N2H4* dissociation to NH2NH* + H* on CO/Ir(111) with 7.8 CO species/nm², slab cell with a surface area of 1.03 nm²; harmonic transition-state theory on r²SCAN+rVV10//rev-vdW-DF2 (remark: the same calculation in rev-vdW-DF2 missed its lab check on clean surfaces' barriers; the layer rearranges into a higher form than its reference, and a lower one may exist; any barrier to entering the layer is left out); log10 of the reactive sticking coefficient at 300 °C, neglecting site blocking by the layer 0.0
reaction MoCp(CO)2(NO)* → Mo(CO)2(NO)* + (Cp)* on Mo(110) precovered with 4.6 NH per nm², slab cell with a surface area of 1.75 nm²; harmonic transition-state theory on RPBE//rev-vdW-DF2 (remark: the barrier may be far too high, as the path may not begin at the reactant's lowest pose; DFT didn't follow the whole path; may be too fast, as any rise to the separated fragments isn't counted); log10 of the reactive sticking coefficient at 300 °C, neglecting site blocking by the layer -6.8
the reaction CH3CH2I* → CH3CHI* + H* on Ru(0001) precovered with 1.3 cod per nm², 1.59 nm² cell, cod: 1,5-cyclooctadiene; harmonic transition-state theory on rev-vdW-DF2 (remark: this method missed its lab check on clean surfaces' barriers; a lower path, on which other bonds change too, may exist; any barrier to entering the layer is left out; may be too fast, as any rise to the separated fragments isn't counted; a reactant or product has no intact minimum; further bonds break past the saddle); log10 of the reactive sticking coefficient at 300 °C, neglecting site blocking by the layer -0.1
reaction Rh(MeCp)(chd)* → Rh(MeCp)* + chd* on Rh(111) precovered with 7.6 CO per nm², 1.57 nm² cell, chd: 1,3-cyclohexadiene; harmonic transition-state theory on optB88-vdW//rev-vdW-DF2 (remark: the same calculation in rev-vdW-DF2 missed its lab check on clean surfaces' barriers; the barrier may be too high, as the path starts above the reactants' lowest state; any barrier to entering the layer is left out; may be too fast, as any rise to the separated fragments isn't counted); log10 of the reactive sticking coefficient at 300 °C, neglecting site blocking by the layer 0.0
reaction NiCp(NO)* → Ni(cyclo[CCHCHCHCH])(NO)* + H* on Al-terminated NiAl(100); harmonic transition-state theory on RPBE//rev-vdW-DF2 (remark: it probably has a faster way to split); log10 of the reactive uptake coefficient per gas-surface collision at T = 300 °C 0.0
cleavage of SiH2Cl2* into SiH2Cl* + Cl* on a NbSi2(10-12) slab terminated by Si and pre-covered by 3.9 N(CH3)2 per nm², slab cell with a surface area of 1.53 nm²; harmonic transition-state theory on rev-vdW-DF2 (remark: this method missed its lab check on clean surfaces' barriers; the barrier may be far too high, as the path may not begin at the reactant's lowest pose; the layer rearranges into a higher form than its reference, and a lower one may exist; getting through the layer probably has a higher barrier; the saddle is mainly another motion than the bond's breaking; further bonds break past the saddle); log10 of the reactive sticking coefficient at 300 °C, neglecting site blocking by the layer -4.3
the reaction Ru(Me-amd)2(CO)2* → Ru(Me-amd)(CO)2* + Me-amd* on Al-terminated RuAl(100) precovered with 1.9 CH3CH(CH2)CH3 per nm², 1.61 nm² cell, Me-amd: N,N'-dimethylacetamidinate; harmonic transition-state theory on RPBE//rev-vdW-DF2 (remark: the barrier may be far too high, as the path may not begin at the reactant's lowest pose; DFT didn't follow the whole path; may be too fast, as any rise to the separated fragments isn't counted); log10 of the reactive sticking coefficient at 300 °C, neglecting site blocking by the layer -20.9
reaction SiH3N(CH3)2* → N(CH3)2* + SiH3* on Si-terminated tetragonal MoSi2(112) precovered with 6.5 Br per nm², slab cell with a surface area of 1.24 nm²; harmonic transition-state theory on r²SCAN+rVV10//rev-vdW-DF2 (remark: the same calculation in rev-vdW-DF2 missed its lab check on clean surfaces' barriers; the layer has a lower arrangement that the search missed; the barrier may be too high, as the path starts above the reactants' lowest state; the surface itself rearranges; may be too fast, as any rise to the separated fragments isn't counted); log10 of the reactive sticking coefficient at 300 °C, neglecting site blocking by the layer -19.2
the reaction Ti(CH3)Cl3* → TiCl3* + CH3* on Al-terminated γ-TiAl(110) precovered with 6.6 C2H5 per nm², 1.37 nm² cell; harmonic transition-state theory on optB88-vdW//rev-vdW-DF2 (remark: the same calculation in rev-vdW-DF2 missed its lab check on clean surfaces' barriers; the barrier may be far too high, as the path may not begin at the reactant's lowest pose; the surface itself rearranges; the layer rearranges into a higher form than its reference, and a lower one may exist; may include a further rebuilding of the surface; may be too fast, as any rise to the separated fragments isn't counted); log10 of the reactive sticking coefficient at 300 °C, neglecting site blocking by the layer -30.1